Simulation summary

When Fe75Co10B10C5 glass is calculated with r2SCAN meta-GGA (remark: a learned potential made the glass), the density is 7.539 g/cm³, the mean coordination number ⟨r⟩ is 12.2, the average bond length d_avg is 2.500 Å and the formation energy per atom is 0.0958 eV/atom.

We ran r2SCAN meta-GGA on amorphous Fe67B21Co12 (remark: a learned potential made the glass) and found that its density is 7.492 g/cm³, its mean coordination number ⟨r⟩ is 12.2, its average bond length d_avg is 2.458 Å and its formation energy per atom is 0.00459 eV/atom.